Compound & System & Method & Remark & Maximum host displacement Δr_max due to all N atoms in the cell [Å] & Substrate deformation energy per supercell caused by all its N atoms [eV] \\
\hline
transition state for N diffusion into Co/Si-terminated CoSi(100) & 8 N adatoms per cell (10.3 per nm²), the least tightly bound one between its lowest-energy adsorbed and absorbed (up to 2.15 Å deep) states, the rest staying on the surface & rev-vdW-DF2 & a whole plane shifted sideways, so it may depend on the slab's size; the saddle leads to a state with a displaced host atom & 1.71 & 7.86 \\